crystal  space group  case  functional  remark  highest zone-center phonon [cm⁻¹]
Au3Sn6BiSb2  C2/m  -0.75% uniaxial strain along [001]  GGA-PBEsol  without LO-TO splitting  132
Cd3SbClI2  Pm  -  r2SCAN meta-GGA  without LO-TO splitting  198
PbZn4SeTe4  I4/mmm  -  PET-MAD-S 1.6 (machine-learned potential)  without LO-TO splitting  149
W-Nb-Mo compound W4Nb3Mo  Cm  under biaxial strain of +0.75% in the (001) plane  r2SCAN meta-GGA  without LO-TO splitting  276